Simulation summary

r²SCAN ΔSCF on r²SCAN+rVV10 geometries run on hydroxylated anatase TiO2(001), with 4.7 terminal OH per nm², Ti atom (in F2HOTi; bonded to 2 F and O, and to 2 O of the surface) of the adsorbed product of the step O-TiF3* + H2O → O-TiF2(OH)* + HF (earlier: TiF4 binds at O-H and loses F as HF), coverage 0.78 per nm² (remark: its lab check passed, but had no case like this; the real surface's full reconstruction is left out; the product may have lower forms; less sure, as electrons probably drifted into a level that the hole pulls down; less sure for a transition metal in a compound) finished: Ti 2p3/2 BE shift from the substrate signal = 0.34 eV, final-state (screening) contribution to the Ti 2p3/2 binding energy shift from the substrate line = 0.81 eV